| formula | symmetry | theory | remark | formation energy from the elements [eV/atom] |
|---|---|---|---|---|
| HfZr3Si4Se4 | I4mm | PBE | doubtful: it includes the strain energy of another functional's geometry | -1.07 |
| monoclinic ordered Zr<sub>0.25</sub>Ti<sub>0.75</sub>Si<sub>0.75</sub>Ge<sub>0.25</sub> | Pm | rSCAN | doubtful: it includes the strain energy of another functional's geometry | -0.79 |
| rhombohedral PbTiTe<sub>3</sub> | R3m | r²SCAN | doubtful: it includes the strain energy of another functional's geometry | -0.58 |
| rhombohedral Ga<sub>4</sub>NPAs<sub>2</sub> | R3m | PBEsol | - | -0.18 |
| orthorhombic Pb<sub>2</sub>InVO<sub>6</sub> | Pmm2 | r²SCAN+rVV10 | doubtful: it includes the strain energy of another functional's geometry | -1.95 |
| Lu4O3S3 | Cm | PBE | - | -2.68 |
| tetragonal ordered Sc<sub>0.5</sub>Al<sub>0.5</sub>N | P4/mmm | r²SCAN | - | -1.61 |
| orthorhombic Pb<sub>3</sub>HfTi<sub>2</sub>O<sub>9</sub> | Cmmm | r²SCAN | - | -2.65 |
| monoclinic Nb<sub>4</sub>VN<sub>5</sub> | C2/m | r²SCAN | not the ground state; doubtful: it includes the strain energy of another functional's geometry | -1.14 |
| orthorhombic MnPtNi<sub>2</sub> | Pmm2 | PBE | - | -0.14 |
| WMoRu2Co4 | Amm2 | PET-OMat-S (machine-learned potential) | - | -0.07 |
| hexagonal Al<sub>2</sub>NP | P-6m2 | PBE+D3(BJ) | doubtful: it relaxed to a cell whose proportions differ from the given one's by over 8% | 0.20 |